DFT results

compound & space group & case & method & remark & r2SCAN energy of H$_{2}$ fragments coadsorbed on neighboring sites [eV] \\
\hline
CdCu$_{2}$SiTeS$_{3}$(010) surface & #8 & - & r2SCAN meta-GGA & on (010), next to Cd, Cu and S & 0.01 \\
AlAg$_{3}$Mg(110) surface & #123 & - & r2SCAN meta-GGA & on (110), next to Ag & 0.19 \\
BaTeS$_{3}$(011) surface & #62 & - & r2SCAN meta-GGA & on (011), next to S and Te & 1.27 \\
Ni$_{7}$Fe$_{5}$(312) surface & #12 & - & r2SCAN meta-GGA & on (312), next to Fe and Ni & -1.17 \\
GaMg$_{2}$Li(110) surface & #225 & - & r2SCAN meta-GGA & on (110), nearest to Ga and Mg & -0.32 \\
LuLaO$_{2}$(10$\bar{1}$4) surface & #166 & - & r2SCAN meta-GGA & on (10−14), next to La and Lu & -1.33 \\
orthorhombic zinc silicon nitride(100) surface & - & - & r2SCAN meta-GGA & on (100), next to N and Zn & -1.41 \\
potassium orthovanadate(101) surface & #121 & - & r2SCAN meta-GGA & on (101), nearest to O & 0.40 \\
L12 AlZr$_{3}$(100) surface & - & - & r2SCAN meta-GGA & on the Zr side of (100), next to Zr & -2.04 \\
Ag2HgSnTe2Se2 & C2 & (100) surface & r2SCAN meta-GGA & on (100), next to Se and Te & 1.02 \\
Bi$_{4}$Sc$_{5}$Te(001) surface & #87 & - & r2SCAN meta-GGA & on (001), next to Sc & 0.88 \\
FeYH$_{4}$(100) surface & #63 & - & r2SCAN meta-GGA & on (100), next to Fe and Y & 0.07 \\